DFT results

An interstitial C atom in Si (charge +1, 1 unpaired electron, no free-carrier scattering, 1e20 defects/cm³, 300 K, relaxation-time approximation) was studied in PBEsol (partly with r²SCAN force constants) + T-matrix and Boltzmann transport (remark: the same calculation in r2SCAN missed its lab check on dopants that give free carriers; leaves out scattering by the defect's spin or reorientation; from a small supercell, whose images affect the defect strongly), where its 50% accumulation frequency of the lattice thermal conductivity equals 1.4 THz and its phonon mean free path (MFP) at which cumulative κ reaches 50% of the total equals 990 nm.
A substitutional Ge impurity at the Al site in AlN (charge +1, no free-carrier scattering, 1e20 defects/cm³, 300 K, relaxation-time approximation) was studied in PBEsol (partly with r²SCAN force constants) + T-matrix and Boltzmann transport (remark: the same calculation in r2SCAN missed its lab check on dopants that give free carriers; the defect's scattering is probably a little low), where its 50% accumulation frequency of the lattice thermal conductivity equals 3.7 THz and its phonon mean free path (MFP) at which cumulative κ reaches 50% of the total equals 310 nm.
Within HSE06 (partly with r²SCAN force constants) + T-matrix and Boltzmann transport, a substitutional F impurity at the P site in GaP (charge +2, F relaxed off the site, no free-carrier scattering, 1e20 defects/cm³, 300 K, relaxation-time approximation) (remark: the same calculation in r2SCAN missed its lab check on dopants that give free carriers; the defect's scattering is probably a little low) is found to have a 50% accumulation frequency of the lattice thermal conductivity of 1.2 THz and a phonon mean free path (MFP) at which cumulative κ reaches 50% of the total of 530 nm.
Within PBEsol (partly with r²SCAN force constants) + T-matrix and Boltzmann transport, a substitutional C impurity at the In site in InP (charge +1, no free-carrier scattering, 1e20 defects/cm³, 300 K, relaxation-time approximation) (remark: the same calculation in r2SCAN missed its lab check on dopants that give free carriers; the defect's scattering is probably a little low) is found to have a 50% accumulation frequency of the lattice thermal conductivity of 1.0 THz and a phonon mean free path (MFP) at which cumulative κ reaches 50% of the total of 500 nm.
Within r²SCAN + T-matrix and Boltzmann transport, a substitutional Au impurity at the Al site in alpha-Al₂O₃ (R3̄c) (charge -2, Au relaxed off the site, no free-carrier scattering, 1e20 defects/cm³, 300 K, relaxation-time approximation) (remark: this method missed its lab check on dopants that give free carriers; the defect's scattering is probably a little low) is found to have a 50% accumulation frequency of the lattice thermal conductivity of 5.3 THz and a phonon mean free path (MFP) at which cumulative κ reaches 50% of the total of 32 nm.
A substitutional La impurity at the B site in zincblende BN (neutral, 1e20 defects/cm³, 300 K, relaxation-time approximation) was studied in r²SCAN + T-matrix and Boltzmann transport (remark: this method missed its lab check), where its 50% accumulation frequency of the lattice thermal conductivity equals 12 THz and its phonon mean free path (MFP) at which cumulative κ reaches 50% of the total equals 75 nm.
A substitutional P impurity at the Ge site in zincblende GeSi (ordered model, charge +1, no free-carrier scattering, 1e20 defects/cm³, 300 K, relaxation-time approximation) was studied in HSE06 (partly with r²SCAN force constants) + T-matrix and Boltzmann transport (remark: the same calculation in r2SCAN missed its lab check on dopants that give free carriers; the real, disordered material conducts heat much less well), where its 50% accumulation frequency of the lattice thermal conductivity equals 1.9 THz and its phonon mean free path (MFP) at which cumulative κ reaches 50% of the total equals 990 nm.
Within r²SCAN + T-matrix and Boltzmann transport, B on Ga's site in wurtzite GaN (P63mc) (neutral, 1e20 defects/cm³, 300 K, relaxation-time approximation) (remark: this method missed its lab check) is found to have a 50% accumulation frequency of the lattice thermal conductivity of 2.4 THz and a phonon mean free path (MFP) at which cumulative κ reaches 50% of the total of 690 nm.
Pb on Si's site in 3C-SiC (F-43m) (neutral, 1e20 defects/cm³, 300 K, relaxation-time approximation) was studied in HSE06 (partly with r²SCAN force constants) + T-matrix and Boltzmann transport (remark: the same calculation in r2SCAN missed its lab check; from a small supercell, whose images affect the defect strongly), where its 50% accumulation frequency of the lattice thermal conductivity equals 7.1 THz and its phonon mean free path (MFP) at which cumulative κ reaches 50% of the total equals 77 nm.
An interstitial Fe atom in diamond (C) (charge -1, 1 unpaired electron, no free-carrier scattering, 1e20 defects/cm³, 300 K, relaxation-time approximation) was studied in PBEsol (partly with r²SCAN force constants) + T-matrix and Boltzmann transport (remark: the same calculation in r2SCAN missed its lab check on dopants that give free carriers; leaves out scattering by the defect's spin or reorientation; rough, as its spin state depends on the k-points; sensitive to a small gap between the defect's levels), where its 50% accumulation frequency of the lattice thermal conductivity equals 6.0 THz and its phonon mean free path (MFP) at which cumulative κ reaches 50% of the total equals 150 nm.
A substitutional Mg impurity at the In site in InN (charge -1, no free-carrier scattering, 1e20 defects/cm³, 300 K, relaxation-time approximation) was studied in r²SCAN + T-matrix and Boltzmann transport (remark: this method missed its lab check on dopants that give free carriers; the defect's scattering is probably a little low), where its 50% accumulation frequency of the lattice thermal conductivity equals 1.7 THz and its phonon mean free path (MFP) at which cumulative κ reaches 50% of the total equals 370 nm.
bromellite (BeO) (300 K, relaxation-time approximation) was studied in r²SCAN + Boltzmann transport (3- and 4-phonon and isotope scattering), where its 10% accumulation frequency of the lattice thermal conductivity equals 2.5 THz, its 50% accumulation frequency of the lattice thermal conductivity equals 11 THz and its 90% accumulation frequency of the lattice thermal conductivity equals 16 THz.
A substitutional Sb impurity at the Mg site in MgO (charge +3, no free-carrier scattering, 1e20 defects/cm³, 300 K, relaxation-time approximation) was studied in PBEsol (partly with r²SCAN force constants) + T-matrix and Boltzmann transport (remark: the same calculation in r2SCAN missed its lab check on dopants that give free carriers; the defect's scattering is probably a little low), where its 50% accumulation frequency of the lattice thermal conductivity equals 6.0 THz and its phonon mean free path (MFP) at which cumulative κ reaches 50% of the total equals 23 nm.
Si on As's site in zinc-blende AlAs (F-43m) (charge -1, no free-carrier scattering, 1e20 defects/cm³, 300 K, relaxation-time approximation) was studied in HSE06 (partly with r²SCAN force constants) + T-matrix and Boltzmann transport (remark: the same calculation in r2SCAN missed its lab check on dopants that give free carriers; the defect's scattering is probably a little low), where its 50% accumulation frequency of the lattice thermal conductivity equals 2.1 THz and its phonon mean free path (MFP) at which cumulative κ reaches 50% of the total equals 300 nm.
Within HSE06 (partly with r²SCAN force constants) + T-matrix and Boltzmann transport, a substitutional Mo impurity at the Ga site in GaAs (charge -1, no free-carrier scattering, 1e20 defects/cm³, 300 K, relaxation-time approximation) (remark: the same calculation in r2SCAN missed its lab check on dopants that give free carriers; the defect's scattering is probably a little low; the change in the bonds probably reaches beyond the atoms calculated; from a small supercell, whose images affect the defect strongly) is found to have a 50% accumulation frequency of the lattice thermal conductivity of 1.7 THz and a phonon mean free path (MFP) at which cumulative κ reaches 50% of the total of 220 nm.
Within HSE06 (partly with r²SCAN force constants) + T-matrix and Boltzmann transport, a substitutional Ca impurity at the Ga site in beta-Ga₂O₃ (C2/m) (octahedral Ga site, charge -1, no free-carrier scattering, 1e20 defects/cm³, 300 K, relaxation-time approximation) (remark: the same calculation in r2SCAN missed its lab check on dopants that give free carriers; the defect's scattering is probably a little low) is found to have a 50% accumulation frequency of the lattice thermal conductivity of 2.1 THz and a phonon mean free path (MFP) at which cumulative κ reaches 50% of the total of 73 nm.